DFT results

gas-phase dissociative ionization e⁻ + Te(NH2)(NEt2) → Te(NEt2)⁺ + NH2 + 2 e⁻ / ωB97M-V//ωB97X-D3(BJ) (remark: not checked against measurements; a ground state's spin is unsure; spin-contaminated) / thermochemical reaction threshold ΔE(0 K): 9.52 eV
copper (Cu) in Fm-3m, no. 225, random distribution of Ni on the Cu sublattice, 25.0 defects per 100 lattice sites, static lattice, directionally averaged / r2SCAN + Kubo-Greenwood on PBEsol geometries / residual electrical resistivity: 14.8 μΩ-cm / ρ_res/c (c = defect concentration): 0.59 μΩ cm per % of sites
amorphous gallium zinc oxide with an atomic Ga:Zn ratio of 5:1, O atom (bonded to 4 Ga; 3.01 Å from the defect) at an O vacancy (charge +2; the missing O was bonded to 3 Ga; nearest metals Ga at 1.8 Å, Ga at 2.0 Å, Ga at 2.4 Å, Ga at 3.2 Å and Ga at 3.2 Å) / LAK on r2SCAN geometries (remark: such values missed their lab check; a learned potential made the glass) / nuclear quadrupole coupling constant C_Q of ¹⁷O: -2.84 MHz
(101) surface of α-cristobalite SiO2 with 4.9 Q³ silanols/nm², band of the bend of OH bonded to Si (mixed with the Si-O stretch of OH bonded to Si; motion of the slab's own bonds; the 3rd highest in wavenumber of 3 such; one mode per cell) at the reacting site before the step O-Ru(C5H5)(CO)2* + H2O → O-Ru(OH)(CO)2* + CpH (earlier: RuCpEt(CO)2 binds at O-H and loses Et as C2H6), 1.6 nm² supercell / rev-vdW-DF2 (remark: not checked against measurements) / infrared intensity per cell for polarization perpendicular to the surface: 33 km/mol